DFT results

According to r²SCAN, Sc4Rh2AgIn (R-3m) has a closest Sc–Ag contact distance of 2.82 Å, a closest Sc–Rh contact distance of 2.86 Å and a closest Sc–In contact distance of 2.93 Å.

According to r²SCAN, Hf2FeRh (P4/mmm) has a closest Hf–Fe contact distance of 2.78 Å and a closest Hf–Rh contact distance of 2.78 Å.

At the r²SCAN level, PtPdLaCa (F-43m, #216) shows a closest Ca–Pd contact distance of 3.10 Å, a closest Ca–Pt contact distance of 3.10 Å and a closest La–Pd contact distance of 3.10 Å.

According to r²SCAN, In5Au3La2 (Cmc21, #36) has a closest Au–In contact distance of 2.78 Å and a closest La–Au contact distance of 3.11 Å.

According to r2SCAN+rVV10, RhNiAc4Br2 (P2/m, #10) has a closest Ac–Ni contact distance of 2.94 Å, a closest Ac–Rh contact distance of 2.95 Å and a closest Ac–Br contact distance of 3.50 Å.

At the r²SCAN level, Zn6Ag4F19 (C2, #5) shows a closest Zn–F contact distance of 1.91 Å and a closest Ag–F contact distance of 2.07 Å.

According to r²SCAN, LiCmTiO4 (P4/nmm, #129) has a closest Ti–O contact distance of 1.78 Å, a closest Li–O contact distance of 2.00 Å and a closest curium–oxygen separation of 2.30 Å.

According to r2SCAN+rVV10, C15H15MnN5O4 (P-1) has a closest N–H contact distance of 1.04 Å, a closest C–H contact distance of 1.08 Å, a closest C–O contact distance of 1.24 Å, a closest C–N contact distance of 1.34 Å, a NN N–N separation of 1.34 Å and a closest Mn–O contact distance of 2.11 Å.

At the r²SCAN level, MgLaB12 (P4/mmm, #123) shows a NN B–B separation of 1.64 Å, a closest Mg–B contact distance of 3.02 Å and a closest La–B contact distance of 3.03 Å.

At the r²SCAN level, PdCoLa4 (C2/c, #15) shows a closest La–Co contact distance of 2.58 Å and a closest La–Pd contact distance of 2.96 Å.

According to r2SCAN+rVV10, C14H12CdN8S2 (P-1, #2) has a closest C–H contact distance of 1.08 Å, a closest C–N contact distance of 1.17 Å, a closest C–S contact distance of 1.63 Å and a closest Cd–N contact distance of 2.27 Å.

According to r²SCAN, AlGa6In (Amm2, #38) has a NN Ga–Ga separation of 2.67 Å, a closest Ga–Al contact distance of 2.78 Å and a closest In–Ga contact distance of 2.91 Å.

At the r²SCAN level, Rh2GeSi (Pmn21, #31) shows a closest Rh–Si contact distance of 2.42 Å and a closest Rh–Ge contact distance of 2.47 Å.

At the r²SCAN level, Ni9Ga2As (P4/mmm) shows a closest Ni–Ga contact distance of 2.49 Å, a closest Ni–As contact distance of 2.50 Å and a NN Ni–Ni separation of 2.50 Å.

At the r²SCAN level, InRh2Ba2 (C2/c, #15) shows a NN Rh–Rh separation of 2.66 Å, a closest Rh–In contact distance of 2.77 Å and a closest Ba–Rh contact distance of 3.18 Å.

At the r2SCAN+rVV10 level, (C4H6O2N2)(C4H4O4) (P-1) shows a closest H–O contact distance of 1.02 Å, a closest H–N contact distance of 1.03 Å, a closest C–H contact distance of 1.09 Å and a closest C–O contact distance of 1.23 Å.

According to r²SCAN, PtGe13Si17P (P1) has a closest Si–P contact distance of 2.30 Å, a closest Pt–Si contact distance of 2.31 Å, a NN Si–Si separation of 2.34 Å, a closest Ge–P contact distance of 2.36 Å and a closest Ge–Si contact distance of 2.38 Å.

At the r²SCAN level, PbGaTeO6 (P-31c) shows a closest Te–O contact distance of 1.93 Å, a closest Ga–O contact distance of 1.98 Å and a closest Pb–O contact distance of 2.38 Å.

At the r²SCAN level, potassium peroxide (K2O2) (Immm, #71) shows a NN O–O separation of 1.51 Å and a closest K–O contact distance of 2.67 Å.

At the r²SCAN level, AmBiCaSrO6 (P-1, #2) shows a closest Am–O contact distance of 2.12 Å, a closest Bi–O contact distance of 2.29 Å, a closest Ca–O contact distance of 2.33 Å and a closest Sr–O contact distance of 2.50 Å.

At the r²SCAN level, Ni5Y2Si4 (Fmmm, #69) shows a closest Ni–Si contact distance of 2.22 Å and a closest Y–Si contact distance of 3.00 Å.

At the r²SCAN level, SrPdSbO6 (P312) shows a closest Pd–O contact distance of 1.98 Å, a closest Sb–O contact distance of 1.99 Å and a closest Sr–O contact distance of 2.52 Å.

At the r2SCAN+rVV10 level, PuPbKCl6 (P42nm, #102) shows a closest Pu–Cl contact distance of 2.72 Å, a closest Pb–Cl contact distance of 2.88 Å and a closest K–Cl contact distance of 3.00 Å.

At the r2SCAN+rVV10 level, C11H15N3O3S (P-1, #2) shows a closest H–O contact distance of 1.00 Å, a closest H–N contact distance of 1.03 Å, a closest C–H contact distance of 1.08 Å, a closest C–N contact distance of 1.29 Å, a NN C–C separation of 1.38 Å and a closest O–S contact distance of 1.43 Å.